First-principles data

N/Rh(100) with 0.9 N atoms nm⁻² adsorbed on the originally clean surface, 1.15 nm² cell; r2SCAN+rVV10 (remark: from a provisional projection; its electronic state is in doubt); mean N-Rh ICOHP (added N bonded to 4 Rh) -3.62 eV; mean N-Rh bond order ICOBI (added N bonded to 4 Rh) 0.56
Co(tmeda)Cl2 + OH → Co(CH3N(CH3)CH2CHN(CH3)CH3)Cl2 + H2O (gas-phase abstraction), tmeda: tetramethylethylenediamine; ωB97M-V//ωB97X-D3(BJ) (remark: this method missed its lab check on activation energies; spin-contaminated; part of the path wasn't followed, so the barrier may be higher; a far lower saddle may exist); activation enthalpy at 298 K (from separated reactants, triplet path) 4.7 kJ/mol
Al7BN8 [Cm, no. 8], Li_B, an ordered alloy; HSE06; emission width at 300 K (electron capture at charge -1) 0.63 eV
initially bare cubic TaN(100), then modified (N replaced by 3 Cl: 2.6 per nm²), recoil ejection of Cl from the surface, kick along the outward normal to the Cl atom, which has 1 Cl-Ta bond to the surface and is outermost, 0.77 nm² cell at 0 K, one trajectory after a recoil of 4.493 eV; r2SCAN molecular dynamics; greatest force pulling the Cl back 2.55 eV/Å; rise of the Cl at the greatest force 0.50 Å; angle of its flight from the normal (as the Cl comes clear) 5 degrees; kinetic energy of its lateral motion (as the Cl comes clear) 0.01 eV; kinetic energy of the slab (as the Cl comes clear) 0.20 eV; largest displacement in the slab (as the Cl comes clear) 0.10 Å
gaseous HfF3(NMe2), name: (dimethylamido)trifluorohafnium; G0W0@ωB97X-D3(BJ)//ωB97X-D3(BJ) (remark: not checked against measurements); binding energy of occupied level 7 (counted from the highest, with levels of like energy grouped) 15.7 eV; binding energy of occupied level 8 (counted from the highest, with levels of like energy grouped) 15.9 eV; binding energy of occupied level 9 (counted from the highest, with levels of like energy grouped) 16.1 eV; binding energy of occupied level 10 (counted from the highest, with levels of like energy grouped) 16.5 eV; binding energy of occupied level 11 (counted from the highest, with levels of like energy grouped) 20.6 eV; binding energy of occupied level 12 (counted from the highest, with levels of like energy grouped) 23.6 eV
gaseous Co(O2CH)2, name: bis(formato)cobalt; G0W0@ωB97X-D3(BJ)//ωB97X-D3(BJ) (remark: not checked against measurements); binding energy of occupied level 13 (counted from the highest, with levels of like energy grouped) 14.0 eV; binding energy of occupied level 14 (counted from the highest, with levels of like energy grouped) 14.2 eV; binding energy of occupied level 15 (counted from the highest, with levels of like energy grouped) 14.8 eV; binding energy of occupied level 16 (counted from the highest, with levels of like energy grouped) 15.8 eV; binding energy of occupied level 17 (counted from the highest, with levels of like energy grouped) 16.1 eV; binding energy of occupied level 18 (counted from the highest, with levels of like energy grouped) 16.6 eV
C migration along a Σ3 [1-10](111) symmetric tilt boundary of bcc-W; PBEsol (remark: the same calculation in r2SCAN missed its lab check); activation energy including any defect formation (along [1-10]) 2.63 eV; activation energy including any defect formation (along [11-2]) 2.63 eV; activation energy in the easiest direction minus the bulk's 1.07 eV; activation energy in the easiest direction minus the bulk's, plus the segregation energy -2.04 eV
near-interface V_O for SiO2 on the polar c-plane faces of 4H-SiC, 3.5 Å into the amorphous SiO2 from interface 1, the Si face, (0001), of 4H-SiC against SiO2, total charge 0, reaction: Si-Si + NH3 → Si-NH2 + H-Si; HSE06 + transition-state theory with a kT/h prefactor (remark: one path at one site in one model; the bonds that change differ from those named; more than one step, with one saddle converged; not checked against measurements); log10 of the zero-point-corrected forward rate per second (at 125 °C) -34.8; log10 of the zero-point-corrected forward rate per second (at 400 °C) -15.1; log10 of the zero-point-corrected reverse rate per second (at 125 °C) -40.8; log10 of the zero-point-corrected reverse rate per second (at 400 °C) -18.6
a single Au adatom at an A step (with a square microfacet) of Ag(111); PBEsol; energy at the step's foot relative to the terrace -0.636 eV
single Ru adatom at a densely packed step edge of Pd(100); r2SCAN+rVV10 (remark: this method missed its lab check on metal adatoms; the adatom is metastable, as it's lower once it enters or rearranges the surface; the slab's magnetism may be an artefact); adsorption energy at the step's foot, from the free atom (negative if bound) -5.357 eV
non-crystalline In-Ga oxide of metal composition In:Ga = 1:2, O atom (bonded to 3 Ga; 2.78 Å from the defect) at an O vacancy (charge +2; the missing O was bonded to 3 Ga; nearest metals Ga at 2.0 Å, Ga at 2.1 Å, Ga at 2.2 Å, In at 3.2 Å and Ga at 3.7 Å); r2SCAN (remark: such values missed their lab check; a learned potential made the glass; includes a lasting rearrangement of the glass); quadrupole coupling C_Q of ¹⁷O 6.76 MHz; field-gradient asymmetry η 0.05
boron nitride (BN) [F-43m, no. 216], Zr_B, charge +1; r2SCAN + T-matrix (remark: not checked against measurements; the defect's scattering is probably a little low; a charged defect's resonance can depend on the cell's size); lowest resonant phonon-scattering frequency (sharp or broad, from the scattering phase shifts) 4.6 THz
aluminium arsenide (AlAs) [F-43m, no. 216], Be on Al's site at the As core of the perfect 60° dislocation, Burgers vector 1/2⟨110⟩, line along ⟨110⟩, glide plane (111), core structure: glide set, with a 5/7 ring and a single period, one defect per 16.1 Å of line; r2SCAN (remark: this method missed its lab check in Si; includes the potential of a charged line, which depends on the cell); binding energy to the dislocation (positive if they attract, Fermi level 0.41 eV above the valence band) 1.06 eV; binding energy to the dislocation (positive if they attract, Fermi level 1.35 eV above the valence band) 0.04 eV
rutile TiO2 with 1 Y for Ti and 1 V for Ti in 16 formula units, lowest arrangement found, stress-free, space group Cm, the ideal rutile cell's axes a ≤ b; PBEsol (remark: not checked against measurements; the rutile cell can't hold a distortion that may lower it; its symmetry isn't settled); lattice constant a 4.626 Å; lattice constant b 4.626 Å; lattice constant c 2.972 Å; volume per formula unit 31.79 Å³; largest deviation of a cell angle from 90° 0.9 degrees
wurtzite beryllium monoxide [P6_3mc, no. 186], Fe_i, with the pure elements as reservoirs; HSE06 (remark: a lower state may be missing; not converged with the cell's size; a hybrid suits this metal reservoir poorly; not checked against measurements); formation energy with Fermi level at valence band top (charge -2) 25.93 eV
Hf(NMe2)4 adsorbed on bare anatase TiO2(001), coverage 0.78 per nm², reacted: split into HfC6H18N3 (on O and Ti) and C2H6N (on Ti), 1 Hf-N bond opened; ωB97M-V//r2SCAN+rVV10 (remark: not checked against measurements; the real surface's reconstruction is left out; the surface is metastable, as it has a lower form; other products may be lower); reactive adsorption energy from the gas (negative if exothermic) -5.47 eV
hafnium zirconate (HfZrO4) [Pc, no. 7], Sc_Hf–H_i, polar orthorhombic phase, Hf and Zr in alternate (001) planes, charge -2, atom: O with 2 Zr at 2.10 to 2.40 Å, 1 Sc at 2.14 Å, 1 Hf at 2.22 Å and 3 O at 2.49 to 2.55 Å, 2.1 Å from the defect; r2SCAN ΔSCF (remark: such values missed their lab check); core-level O 1s binding-energy shift (relative to the same site in the perfect crystal) -0.56 eV; core-level O 1s binding-energy shift (relative to the mean over O's sites in the perfect crystal) -0.78 eV; initial-state part of the O 1s shift (relative to the same site in the perfect crystal) -0.40 eV; final-state (screening) part of the O 1s shift (relative to the same site in the perfect crystal) -0.16 eV
V_O defect in amorphous In-Ta oxide, In/Ta = 5/1, mean over sites, Fermi level at the conduction band minimum, against ½O2; HSE06 (relaxed in HSE06) (remark: a learned potential made the glass; not checked against measurements; single trapped electrons weren't searched, and may be lower in hybrids; some of its traps are shallow in r2SCAN, and may ionise in a larger cell; at some sites another trap is over 1 eV lower); formation energy (charge 0) 3.35 eV
LiNbO3-type lithium metatantalate, Ge_Ta; r2SCAN with HSE06 band edges (remark: a charge may not be stable; the host's gap is unsure; this method missed its lab check); transition level above valence band (-1/-3) 5.07 eV; transition level below conduction band (-1/-3) 0.37 eV
gaseous BN, name: boron mononitride; binary-encounter-Bethe (BEB) theory on G0W0 levels//ωB97X-D3(BJ) (remark: not checked against measurements); total electron-impact ionization cross section at 12 eV 0.0148 Å²; total electron-impact ionization cross section at 15 eV 0.450 Å²; total electron-impact ionization cross section at 20 eV 1.34 Å²; total electron-impact ionization cross section at 30 eV 2.50 Å²; total electron-impact ionization cross section at 50 eV 3.45 Å²; total electron-impact ionization cross section at 70 eV 3.67 Å²
polar orthorhombic (Pca21) HfO2 with Y on 6.25% of the cation sites and Ta on 6.25% of the cation sites, (001) film at +2% biaxial strain, one quasi-random Hf28Y2Ta2O64 cell, lowest unconstrained path found for polarization reversal in 32 formula units; HSE06 on r2SCAN+rVV10 geometries (remark: not checked against measurements; the path passes a structure below both polar states; its saddle is one of uniform reversal); switching barrier 3.6 meV per formula unit
4H-carborundum [P6_3mc, no. 186], S_C–C_i, 4H polytype, charge +1, C1 symmetry; RPBE at r2SCAN's lattice; bond length C-C (at the defect) 1.419 Å
clean (-111)-oriented slab of monoclinic ZrO2, ligand transfer O* + COF2 → O-COF* + F*, which hands F to a top Zr atom (originally bonded to 6 O), 1.33 nm² cell; rev-vdW-DF2//r2SCAN+rVV10 (remark: not checked against measurements; a higher saddle may lie on the way; a lower path may exist; the ligand ends on another atom; the saddle covers only a later part of the step); activation barrier (from the adsorbed state) 0.14 eV; transition-state energy (relative to the separated reactants) -1.36 eV
a-HfO2 (6.7 OH/nm²), band of the O-H stretch of weakly hydrogen-bonded OH bonded to two Hf (the higher in wavenumber of 2 such; 2 modes per cell) at the reacting site after the step O-H* + HfCl4 → O-HfCl3* + HCl, 1.2 nm² cell; r2SCAN+rVV10 (remark: such values missed their lab check in r2SCAN+rVV10; one small patch, and a learned potential made the glass; the product may have lower forms); harmonic wavenumber (intensity-weighted mean) 3737 cm-1; harmonic wavenumber with D in place of H 2720 cm-1
(101) surface of α-cristobalite SiO2 with a single-silanol density of 4.9 nm⁻², Co atom (in C2CoNO3; bonded to N and 2 C, and to O of the surface) of the adsorbed product of the step Co(CO)3(NO) → Co(CO)2(NO)* + CO, coverage 0.61 per nm²; PBEsol ΔSCF on r2SCAN+rVV10 geometries (remark: its lab check passed, but had no case like this; its calibration, in a metal, may not carry over; the product may have lower forms; less sure for a transition metal in a compound); core-level Co 2p3/2 binding energy (from the vacuum level of the adsorbate-free surface, calibrated to one measured line) 786.27 eV
single Ni adatom at a densely packed step edge of Ta(110); PBEsol (remark: the same calculation in r2SCAN+rVV10 missed its lab check on metal adatoms); adsorption energy at the step's foot, from the free atom (negative if bound) -6.043 eV
wurtzite AlN [P63mc], Li on Al's site next to Ti on Al's site, charge -2, spin 1/2, about Cs symmetry, nucleus: N with 2 Al at 1.82 Å, 1 Ti at 1.86 Å and 1 Li at 2.08 Å, 1.86 Å from the atom with the most spin; DD-PBE0 on HSE06 geometries; isotropic ¹⁴N hyperfine coupling a -4.12 MHz; axial ¹⁴N hyperfine coupling b (A∥ = a + 2b) -0.56 MHz; quadrupole coupling eQVzz/h of ¹⁴N -0.89 MHz; net spin on the atom (in its Voronoi cell) -0.018 electrons
Sn_Ga near the a-Al2O3/a-InGa3Zn2O8 interface, 0.7 Å into the amorphous InGa3Zn2O8 from interface 1, at a site bonded to 4 O; TASK (remark: one site in one model; includes a wider rearrangement of the stack; not converged with the cell's size; the same calculation in HSE06 missed its lab check); effective correlation energy U (charge 0) -0.69 eV
non-crystalline In-Zn oxide of metal composition In:Zn = 5:1, In atom (bonded to 6 O; 2.99 Å from the defect) at an O vacancy holding one H (charge -1; as H on metal; the missing O was bonded to 4 In; nearest metals In at 1.7 Å, In at 2.4 Å, In at 2.4 Å, In at 2.8 Å and Zn at 3.4 Å); r2SCAN (remark: not checked against measurements; a learned potential made the glass; metals trap two of the electrons, and in HSE06 such forms are almost never as stable as charge +1; without the cell's charged background, about 0.2 eV higher per unit of positive charge; with the core hole its sign may differ); initial-state In 1s binding-energy shift (relative to its element's mean in the defect-free film) 0.04 eV; initial-state In 1s binding-energy shift (relative to the same atom without the defect) -0.17 eV
homogeneous gas-phase protolytic reaction between TaF5 and CH3SH producing Ta(CH3S)F4 and HF; collision-limit rate theory on ωB97M-V//ωB97X-D3(BJ) (remark: this method missed its lab check on rates; no saddle was found, and the real rate may be far lower); log10 of an upper bound on the reaction probability per collision (100 °C, high-pressure limit) -9.8; log10 of an upper bound on the reaction probability per collision (200 °C, high-pressure limit) -7.9; log10 of an upper bound on the reaction probability per collision (300 °C, high-pressure limit) -6.6; log10 of an upper bound on the reaction probability per collision (400 °C, high-pressure limit) -5.7
O vacancy close to the interface between Al2O3 and 4H-SiC(0001), 0.8 Å into the amorphous Al2O3 from interface 1, the Si face, (0001), of 4H-SiC against Al2O3; TASK (remark: one site in one model; a metastable level in HSE06; includes a wider rearrangement of the stack; the same calculation in HSE06 missed its lab check); transition level above valence band of 4H-SiC (+1/0) 0.73 eV
Fe on Si's site near the interface of pseudomorphic Si0.75Ge0.25 on Si(001), 2.1 Å into the Si0.75Ge0.25 from interface 1, at a site bonded to 4 Si; HSE06 (remark: one site in one model; one charge is only metastable); transition level above valence band of Si0.75Ge0.25 (+1/0) -0.11 eV; transition level below conduction band of Si0.75Ge0.25 (+1/0) 1.03 eV; transition level above valence band of Si (+1/0) 0.15 eV; transition level below conduction band of Si (+1/0) 0.98 eV